A (11$\bar{2}$0) slab of GaScO$_{3}$ (R3c) (10.3 Å thick film) was studied in hybrid DFT (HSE06), where its conduction band minimum below the vacuum level equals 3.13 eV.